First-principles data

rev-vdW-DF2 predicts that Ge2TiSbTe5 (space group P3m1, no. 156) (under uniaxial strain of -2% in the [11-20] direction) has a net spin moment of 0.1 μB/atom.
MACE-MPA-0 (machine-learned potential) predicts that TaScN2 (space group P63/mmc, no. 194) has a volume of 11 A^3/atom.
PET-OMat-S (machine-learned potential) predicts that LuLaRu6Si4 (space group P6/mmm) (at 3 GPa) has a volume of 16 A^3/atom.
DFT (r2SCAN) gives Pt5Rh2Ru7 (space group P3m1, no. 156) (ε_biax = +0.8% in the (10-10) plane) a volume of 14 A^3/atom.
DFT-PBE gives LiBiI4 (space group Imma) a volume of 41 A^3/atom.
MACE-MPA-0 (machine-learned potential) predicts that VBa2SbO6 (space group P4/mmm, no. 123) has a volume of 14 A^3/atom.
PET-OMAD-S (machine-learned potential) predicts that ZnCdS2 (space group R3m, no. 160) has a volume of 22 A^3/atom.
RPBE predicts that HfPbK2O4 (space group P-3m1, no. 164) (remark: doubtful: it includes the strain energy of another functional's geometry) has a formation energy per atom of -1.4 eV/atom.
DFT-PBE predicts that Li2TaNbO6 (space group R-3) has a reciprocal of the direction-averaged inverse hole effective mass of 1.716 mₑ.
MACE-MPA-0 (machine-learned potential) predicts that In2Zn2O5 (space group P63/mmc, no. 194) (+3% (0001) biaxial strain, out-of-plane dimension fixed) has a strain energy of 23.90 meV atom⁻¹ and a mean biaxial stress (tension positive) of 8.703 GPa.
GFN1-xTB (tight binding) predicts that Ga6P4SbAs (space group Pm, no. 6) has a volume of 24 A^3/atom.
rigid-ion Morse (force field) gives h-MgO (space group P63/mmc) (+0.75% uniaxial strain along [0001]) a strain energy of 0.381 meV atom⁻¹ and a σ (uniaxial, tension positive) of 1.429 GPa.